In0.125Ga0.875N/GaN on GaN(0001) by HSE06 + SOC (remark: this method failed a lab check: barrier for holes) => VBM of In0.125Ga0.875N relative to GaN 0.153 eV
In0.125Al0.125Ga0.75N/GaN heterojunction, coherently strained to (0001)-oriented GaN by HSE06 + SOC (remark: this method failed a lab check: barrier for holes) => VBM of In0.125Al0.125Ga0.75N relative to GaN 0.026 eV
In0.25Al0.625Ga0.125N/In0.0625Ga0.9375N heterojunction, coherently strained to (0001)-oriented GaN by HSE06 + SOC (remark: this method failed a lab check: barrier for holes) => VBM of In0.25Al0.625Ga0.125N relative to In0.0625Ga0.9375N -0.313 eV
In0.3125Al0.6875N/In0.1875Ga0.8125N heterojunction, coherently strained to (0001)-oriented GaN by HSE06 + SOC (remark: this method failed a lab check: barrier for holes) => VBM of In0.3125Al0.6875N relative to In0.1875Ga0.8125N -0.373 eV
Al0.5Ga0.5N/In0.25Al0.6875Ga0.0625N on GaN(0001) by HSE06 + SOC (remark: this method failed a lab check: barrier for holes) => VBM of Al0.5Ga0.5N relative to In0.25Al0.6875Ga0.0625N -0.034 eV
In0.125Al0.875N/In0.3125Al0.6875N on Mg0.0625Zn0.9375O(0001) by HSE06 + SOC (remark: this method failed a lab check: barrier for holes) => VBM of In0.125Al0.875N relative to In0.3125Al0.6875N -0.118 eV
GaN/In0.1875Al0.8125N on In0.125Ga0.875N(0001) by HSE06 + SOC (remark: this method failed a lab check: barrier for holes) => VBM of GaN relative to In0.1875Al0.8125N 0.381 eV
Al0.25Ga0.75N/In0.375Al0.625N on ZnO(0001) by HSE06 + SOC (remark: this method failed a lab check: barrier for holes) => VBM of Al0.25Ga0.75N relative to In0.375Al0.625N 0.074 eV
GaN/In0.0625Al0.0625Ga0.875N heterojunction, coherently strained to (10−10)-oriented GaN by HSE06 + SOC (remark: this method failed a lab check: barrier for holes) => VBM of GaN relative to In0.0625Al0.0625Ga0.875N -0.049 eV
In0.0625Ga0.9375N/In0.1875Al0.8125N on ZnO(0001) by HSE06 + SOC (remark: this method failed a lab check: barrier for holes) => VBM of In0.0625Ga0.9375N relative to In0.1875Al0.8125N 0.359 eV
Al0.875Ga0.125N/In0.1875Ga0.8125N heterojunction, coherently strained to (0001)-oriented GaN by HSE06 + SOC (remark: this method failed a lab check: barrier for holes) => VBM of Al0.875Ga0.125N relative to In0.1875Ga0.8125N -0.648 eV
In0.3125Al0.6875N/GaN heterojunction, coherently strained to (10−10)-oriented In0.3125Al0.6875N by HSE06 + SOC (remark: this method failed a lab check: barrier for holes) => VBM of In0.3125Al0.6875N relative to GaN -0.274 eV
In0.375Al0.625N/Al0.5625Ga0.4375N on GaN(0001) by HSE06 + SOC (remark: this method failed a lab check: barrier for holes) => VBM of In0.375Al0.625N relative to Al0.5625Ga0.4375N 0.203 eV
Si0.875Sn0.125/Si0.34375Ge0.5625Sn0.09375 heterojunction, coherently strained to (001)-oriented Ge by HSE06 + SOC (remark: the electron barrier from the first layer into the second missed its lab check) => VBM of Si0.875Sn0.125 relative to Si0.34375Ge0.5625Sn0.09375 -0.290 eV, calculated band gap of Si0.875Sn0.125 0.733 eV